Simulation summary

formula, space group, case, method, remark, result
InAuAs2(0 1 0) slab, C2/m, 7.4 Å thick, DFT-PBEsol, -, WF 4.51 eV
Fe4Co3Pd(1 0 0) slab, I4/mmm, 3.8 Å thick, HISS, -, calculated band gap 0.00 eV
L12 Pt3Ag, Pm-3m, "Pb substituting for Ag, 1 in 8", DFT-PBEsol, -, density of electronic states g(E) within roughly 0.4 eV on either side of the Fermi level 0.866 states/eV per atom
Y3Rh8Ga, Cm, "neutral V(Y) defect (next to 3 Ga, 12 Rh and 1 Y), 36-site supercell, all Δμ = 0 relative to the elemental phases", DFT-r2SCAN, doubtful: it includes the strain energy of another functional's geometry, formation enthalpy 2.74 eV
LiRaAgAs2, I-4m2, "neutral V(Ra) defect, 25-site supercell, all Δμ = 0 relative to the elemental phases", MS-B86bl, doubtful: it includes the strain energy of another functional's geometry, formation enthalpy 3.02 eV
PdNi3(11-20) slab, R-3m, 3.9 Å thick, DFT-r2SCAN, -, density of electronic states g(E) within roughly 0.2 eV on either side of the Fermi level 1.094 states/eV per atom; spin polarization ratio near the Fermi energy -66.67 %; highest spin moment of any atom 0.942 Bohr magnetons
TaSe2, P-6m2, "Pt substituting for Ta (site 1 of 3), 1 in 16", HSE12s, "doubtful: the cells may differ in a second way, such as a distortion that only some of them made, so their differences needn't come from the stated change", density of electronic states g(E) within roughly 0.4 eV on either side of the Fermi level 0.377 states/eV per atom
ordered Cd0.5Zn0.5S0.75Se0.25, R3m, "Sb(Cd) defect (site 1 of 2), 1 out of 8", DFT-HSE06, "doubtful: the run may have ended in a false, metastable or unconverged electronic or spin state", calculated widest DOS gap near the Fermi level EF 1.564 eV; calculated electronic gap between occupied and empty levels 0.000 eV
MgZrRhIn, F-43m, -, LDA+SOC, -, K0 137 GPa
AuBi2Te(11-20) slab, R-3m, 6.3 Å thick, DFT-PBEsol, -, calculated band gap 0.00 eV
ScAuGa, P-62m, "Zn substituting for Ga, 11.1% Zn", DFT-HSE06, -, density of electronic states g(E) within roughly 0.4 eV on either side of the Fermi level 0.224 states/eV per atom
Mg5Pt2, P-1, "neutral Mg vacancy (next to 5 Mg and 3 Pt), 28-atom cell, Pt-rich", LAK, doubtful: it includes the strain energy of another functional's geometry, formation enthalpy 0.18 eV